[DFT (r2SCAN)] Zn3PI3 (Pm, no. 6), -3.6% axial strain along [100] at fixed cross-section: strain-induced change in total energy = 8.603 meV per atom, tension-positive uniaxial stress = -2.642 GPa
[DD-RSH-CAM] HOF (P2_12_12_1, no. 19), external pressure of 2 GPa: computed band-gap energy = 11.71 eV
[DFT (PBEsol)] Y3InO (Pm-3m, no. 221), constrained to the Y3AlO lattice: electronic density of states near the Fermi level (within about 0.2 eV) = 0.518 states/eV per atom
[DFT-LDA] AgHg2ScSe4 (I-42m, no. 121), constrained to the AgHg2AlSe4 lattice: computed band-gap energy = 0.69 eV
[HSE06+D3(BJ)] In3GaTe2S2 (Cm, no. 8): mh* (harmonic average over directions) = 0.342 m₀, shear modulus (VRH average) = 15.25 GPa, VRH-averaged elastic modulus E = 38.93 GPa, maximum phonon frequency at Γ (simulation cell) = 307.6 cm-1, Poisson's ratio νH in the Hill approximation = 0.276
[DFT (PBEsol)] LiCaRuGa3 (R3m, no. 160), (0001) plane strained biaxially by -1.5%: lowest Γ-point phonon frequency excluding acoustic modes (imaginary reported as negative) = 107.1 cm-1
[DFT (r2SCAN)] Ru4Zn3NiP4 (P-43m, no. 215): volume per atom = 13.9 Å³ per atom
[N12] HfSn2O6 (P-31m), +2.4% uniaxial strain along [0001], other dimensions held: strain-induced change in total energy = 4.671 meV per atom, tension-positive uniaxial stress = 5.696 GPa
[DFT (r2SCAN)] Na2SiS3 (Cmc21): volume per atom = 23.9 Å³ per atom
[DFT (r2SCAN)] Pd2In3 (P-3m1, no. 164), (0001) plane strained biaxially by -0.8%: lowest Γ-point phonon frequency excluding acoustic modes (imaginary reported as negative) = 92.44 cm-1
[DFT (PBEsol)] TiSi2C3 (P3m1, no. 156) (remark: doubtful): average electron effective mass = 0.83 m₀
[DFT (r2SCAN)] Na3LiH4Te4 (P1, no. 1) (remark: doubtful): average electron effective mass = 0.45 m₀